First-principles data

Within HSE06, a neutral magnesium-site vacancy (next to 4 In and 4 Mg) in Ca3 In8 Mg3 (C2/m, No. 12) (28-atom supercell, referenced to the pure elements) (remark: doubtful: it includes the strain energy of another functional's geometry) is found to have a ΔEf of 0.71 eV.